We ran LDA on NiCo6Ti5 (space group Immm, No. 71) (external pressure of 1.5 GPa) and found that its density of states within about 0.4 eV of the Fermi level is 0.816 states/eV per atom.